Calculated properties

an O vacancy with added F near the interface of amorphous SiO2 on amorphous InGaZnO4 (model 2) (1.8 Å into the amorphous SiO2 from interface 2) was studied in HSE06 (remark: one site in one model; not checked against measurements), where its passivation reaction energy referenced to F2 molecules, with the Fermi level at mid-gap of amorphous InGaZnO4 (negative = exothermic) equals -3.94 eV and its ΔE of the reaction defect + HF → passivated defect + 1/2 H2 at EF = midgap of amorphous InGaZnO4 (ΔE < 0 exothermic) equals -1.03 eV.